4-layer stack of InSe in AbbA CaaC AbbA BaaB stacking, sites lettered from the bottom, anions in capitals | HSE06 on r²SCAN+rVV10 geometries (remark: not checked against measurements) | calculated electronic band gap 1.51 eV
(0001) surface of β-Si3N4 with NH2 and NH coverages of 6.0 and 6.0 nm⁻², surface N atom (bonded to 2 H and 2 Si; donating 2 H bonds to N; 1.4 Å below the adsorbate-free surface's top heavy atom) beside the adsorbed product of the step N-H* + WCl5 → N-WCl4* + HCl, coverage 0.67 per nm² | PBEsol ΔSCF on r²SCAN+rVV10 geometries (remark: its lab check passed, but had no case like this; the product may have lower forms) | EB(N 1s) (adsorbate-free surface E_vac = 0, calibrated to one experimental line) 403.01 eV | N 1s relative binding energy (substrate line set to zero) 2.46 eV
substrate-free TiO2 film (tetragonal rutile, P42/mnm) with (100) orientation and 6 layers of cations, 2×2 cell, with 2 × (O added as a peroxide) on each face per 54 Å² cell | r²SCAN on r²SCAN+rVV10 geometries (remark: not checked against measurements; these methods wrongly put other TiO2 phases below rutile) | 0 K formation energy E_f relative to bulk rutile (P42/mnm) and O2(g) 330.9 meV per cation
Cu substituting for Al at the Σ9 (221)[1-10] symmetric tilt grain boundary in CsCl-type RuAl, one solute atom per 0.80 nm² | DFT-PBEsol (remark: not checked against measurements) | solute-induced change in the work of separation per solute atom in the Rice-Wang model, lowest-energy site on either fracture surface (negative = embrittling) -0.16 eV
amorphous In-Ga-Zn oxide (In:Ga:Zn = 3:2:1), In atom (with a share of the trapped electrons; neighbours O at 2.07, 2.18, 2.22, 2.31 and 2.48 Å; nearest metal In at 2.87 Å; 4.16 Å from the defect) at interstitial H (charge -1; as a hydroxyl; nearest metals Zn at 2.5 Å, Ga at 2.5 Å, In at 2.7 Å, In at 2.8 Å and Ga at 3.0 Å) | HSE06 ΔSCF on r²SCAN geometries (remark: not checked against measurements; a learned potential made the glass; metals trap two of the electrons, and in HSE06 such forms are almost never as stable as charge +1; without the cell's charged background, about 0.2 eV higher per unit of positive charge) | indium 3d core-level binding energy minus its mean value in the film without defects -0.24 eV
bare Ir(111), N atom (bonded to N and C, and to Ir of the surface) of intact adsorbed benzotriazole, coverage 0.98 per nm² | r²SCAN+rVV10 | r(N-N) 1.37 angstrom | bond length d(N-C) 1.39 angstrom | N–Ir bond length to the surface 2.15 angstrom | height h above the top non-H atom of the adsorbate-free slab 2.0 angstrom
a-In–Ga–Zn–O with cation ratio In:Ga:Zn = 4:2:3, O atom (bonded to 3 In and 1 Zn at 2.02 to 2.20 Å), defect-free, quenched sample 1 | HSE06 on r²SCAN geometries (remark: such values missed their lab check; a learned potential made the glass; the sign means little, as η is near 1) | ¹⁷O quadrupolar coupling constant C_Q 3.10 MHz
gaseous Ge(SiH3)⁺, cation of: (silyl)germanium | ωB97M-V//ωB97X-D3(BJ) | multiplicity of the most stable spin state 1
amorphous InGaZnO4, Zn atom (neighbours O at 1.97, 1.98, 2.05, 2.25 and 2.29 Å; nearest metal Ga at 2.92 Å), defect-free, quenched sample 4 | r²SCAN ΔSCF (remark: not checked against measurements; a learned potential made the glass) | zinc 2p core-level binding energy minus its mean value in the film without defects 0.16 eV
quartz (SiO2) (P3221), Sn–N complex (Sn_{Si}–N_{O}), charge -1, C1 symmetry, atom: the defect's N, with 1 Si and 1 Sn as neighbours | DFT-r2SCAN | Si–N–Sn bond angle 119 degrees
niobium–tantalum neutral-atom pair in isolation, lowest electronic state found, relative to the separate atoms | scalar-relativistic CCSD(T) (remark: not checked against measurements; lacks spin-orbit coupling, which matters here) | pair potential V(r) at r = 1.8 Å -1.972 eV
the gas-phase dissociation RuMe3 → RuMe2 + CH3 | r²SCAN-D4//ωB97X-D3(BJ) (remark: not checked against measurements) | ΔE_diss(0 K) 2.43 eV
4H-SiC, interstitial Ni, net spin 1 μB at charge +1 and 0 μB at charge 0 | HISS (remark: such values missed their lab check) | classical (Franck-Condon) emission energy for radiative electron capture at charge +1 2.13 eV | E_opt (vertical), electron photoionization to the conduction band from charge 0 3.05 eV | vertical emission energy for radiative hole capture at charge state 0 0.63 eV | vertical absorption energy for exciting a valence band electron to the defect at charge +1 1.55 eV
gas-phase reaction Cd(OEt)2 → Cd(OH)(OEt) + C2H4 | PBE0-D3(BJ) | absolute wavenumber of the transition state's imaginary normal mode 1168 cm^-1 | length of the C-H bond being cleaved at the first-order saddle point 1.636 angstrom | length of the O-C bond being cleaved at the first-order saddle point 1.583 angstrom | TS O-H bond distance (bond being made) 1.100 angstrom
adsorbate-free MgO(100), reaction Mg* + NbF5(g) → [1 Nb in Mg's place, with 3 F adsorbed]* + MgF2(g) at a top Mg atom (originally bonded to 5 O), 1.41 nm² cell | RPBE//r²SCAN+rVV10 (remark: not checked against measurements) | conversion reaction energy 0.75 eV
zinc-blende GaP (F-43m), interstitial H, charge 0, spin 1/2, about C3v symmetry, nucleus: Ga with 4 P at 2.35 to 2.38 Å and 1 H at 2.53 Å, 3.9 Å from the atom with the most spin, mean of 3 alike | PBEsol on HSE06 geometries (remark: this charge is never the stable one; the isotropic part lacks core polarization) | A_iso(⁶⁹Ga) 229 MHz | ⁶⁹Ga anisotropic hyperfine parameter b (A∥ = a + 2b) 6.72 MHz
clean (111) facet of Cu, reaction C2H3O2* → CH3* + CO2 at a full inhibitor layer of acetic acid (bound by AcOH → C2H3O2* + ½ H2; 6.7 per nm²), 1.48 nm² cell | optB88-vdW//r²SCAN+rVV10 (remark: r2SCAN+rVV10 missed its lab check on layers' densities and losses; a surface atom is also pulled from its site) | activation energy barrier 2.33 eV
gas-phase EI fragmentation pathway COBr2 + e⁻ → CBr2 + O⁺ + 2e⁻ | PBE0-D3(BJ)//ωB97X-D3(BJ) (remark: not checked against measurements) | thermochemical threshold Eth(0 K) 21.16 eV
TaSi2 (P6222), Pt migration by the interstitial mechanism | DFT-r2SCAN | net atomic charge of Pt from Bader analysis, lowest-energy state -3.06 e | local magnetic moment on Pt in the most stable configuration 0.0 μ_B | relaxation volume in the lowest-energy state 26.8 Å^3 | d_min(Pt-Si) in the lowest-energy configuration 2.22 angstrom | d_min(Pt-Ta) in the lowest-energy configuration 2.74 angstrom
Lu5Au2Te2 (Cmce), r2SCAN structure, axes b < c < a | r²SCAN with spin–orbit coupling (remark: without dispersion, so weakly bound layers or chains may lie too far apart) | specific Sharvin conductance, (111) plane 0.168 ×10¹⁵ S/m²
Al(CH3)3* + TiI4* -> Al(CH3)3I* + TiI3* on Al-terminated Al3Ti (110) | harmonic transition-state theory on RPBE//rev-vdW-DF2 (remark: close to its periodic image, so may depend on the cell's size; the path may rise further; a much lower path may exist; only an estimate, as no saddle converged) | log10 of the forward rate constant in s⁻¹ at 200 °C, per site at unit coverages -5.7 | log10 of the forward rate constant in s⁻¹ at 300 °C, per site at unit coverages -2.4 | log10 of the forward rate constant in s⁻¹ at 400 °C, per site at unit coverages -0.2 | log10 of the reverse rate constant in s⁻¹ at 300 °C, per site at unit coverages -4.7
Sc impurity at the hcp Ru (10-12)[1-210] symmetric tilt GB, substituting for Ru, 1.46 solute atoms per nm² | r²SCAN + Landauer transport (remark: this method missed its lab check on pure metals' clean boundaries; may not be converged) | change in specific resistance relative to the clean grain boundary 0.024 fΩ m² | RA product 0.568 fΩ m² | mean electron reflection probability 49.8 % | ballistic Landauer conductance per unit area 0.8759 ×10¹⁵ S/m²
gaseous Hf(GeH3)Cl3⁺, doublet, cation of: trichloro(germyl)hafnium | ωB97X-D3(BJ) | ZPE 0.693 eV | lowest harmonic vibrational frequency 36 cm^-1 | highest vibrational frequency in the harmonic approximation 2258 cm^-1
Si (001) (2×1 phase, H-capped elsewhere), band of the bend of GeH bonded to Ge and two Si (2 modes per cell) at the reacting site after the step AsH3(g) → AsH2* + H* (at the two atoms of one dimer (bare Ge and bare Ge)), 2.4 nm² cell | rev-vdW-DF2 (remark: the product may have lower forms) | intensity-weighted ⟨ν̃_harm⟩ 537 cm^-1